1. scheelite-type CaMoO4 (I41/a), -1% uniaxial strain along [001]: DFT (LDA) strain-induced change in total energy 0.470 meV/atom, uniaxial stress (+ tensile, − compressive) -1.244 GPa
2. orthorhombic Pt₃Cu (Pmmm, #47): DFT (LDA) heat of formation -0.05 eV atom⁻¹